Computed values

Formula & Space group & Case & Functional & Remark & Result \\
\hline
4H-SiC & P63mc & Si-site vanadium paired with H in an interstitial position, 4H polytype, charge 0, spin 1, on the quasi-cubic site of Si, about Cs symmetry, nucleus: C with 3 Si at 1.84 to 1.85 Å and 1 V at 2.00 Å, 2.0 Å from the atom with the most spin & r²SCAN on HSE06 geometries & in a test radical the isotropic part was over 25% off the all-electron value & isotropic ¹³C hyperfine coupling constant -9.05 MHz; anisotropic ¹³C HFC A_aniso (A∥ = A_iso + 2A_aniso) 1.53 MHz \\
C & Fd-3m & Be–vacancy pair (Be_C–V_C), charge -1, spin 1/2, about Cs symmetry, nucleus: C with 4 C at 1.54 to 1.55 Å, 2.45 Å from the atom with the most spin & PBEsol on HSE06 geometries & - & isotropic ¹³C hyperfine coupling constant 23.3 MHz; anisotropic ¹³C HFC A_aniso (A∥ = A_iso + 2A_aniso) 3.57 MHz; net spin within the atom's Voronoi cell 0.028 electrons \\